When AgTe₂O₆ (P3̄1m) is calculated with r²SCAN, the imaginary part of the interband dielectric function at 3 eV is 2.3 and the imaginary part of the interband dielectric function at 5 eV is 1.4.
When SrYZn2Ga2 (P-3m1) is calculated with r²SCAN, the Zn–Ga nearest-neighbor distance is 2.57 Å, the Y–Zn nearest-neighbor distance is 3.02 Å and the Sr–Ga nearest-neighbor distance is 3.44 Å.